DFT results

Q: What does r²SCAN give for F on O's site in amorphous Ga2O3 (at an O site originally bonded to Ga at 1.81 Å, Ga at 1.87 Å, Ga at 1.92 Å) (remark: a learned potential made the glass; not checked against measurements; one site in one model; includes a lasting rearrangement of the glass)?
A: The charge-state transition level (-/+) under the CBM is -0.17 eV.

Task: estimate the HSE06 result for oxygen vacancy in low-density amorphous InGaZnO$_4$ (4.75 g/cm³) (mean for 3 oxygen sites, each surrounded by 3 In) (remark: a learned potential made the glass; not checked against measurements; the RPA puts such levels lower in energy).
Answer: charge-state transition level (0/2+) under the CBM 0.50 eV

Q: What does HISS give for interstitial O in amorphous In-Ga-Zn oxide (In:Ga:Zn = 2:3:1) (at a site where it rests at charge 0 as a peroxide ion, with O bonded to Ga at 1.94 Å, In at 2.12 Å, and O bonded to Ga at 2.00 Å, In at 2.61 Å) (remark: a learned potential made the glass; not checked against measurements, and a related check on crystals missed; one site in one model; includes a lasting rearrangement of the glass)?
A: The charge-state transition level (2-/0) under the CBM is 1.95 eV and the charge-state transition level (2-/0) referenced to the VBM is 1.62 eV.

Task: estimate the r2SCAN+rVV10 + SOC result for an adatom of Si on free-standing monolayer h-BN (remark: the conduction band edge is a weakly bound state; such values missed their lab check).
Answer: charge-state transition level (+/2+) under the CBM 6.84 eV, charge-state transition level (0/+) under the CBM 4.47 eV and charge-state transition level (-/0) under the CBM 0.98 eV